DFT results

| Formula | Symmetry | System | Method | Ionization energy [eV] |
|---|---|---|---|---|
| LaAgO2 | R-3m | (11-20) surface, 5.7 Å film | PBE+D3(BJ) | 3.81 |
| AlGa2PAs2 | Cm, monoclinic | (010) face, film 7.9 angstroms in thickness | HSE06@PBE | 5.64 |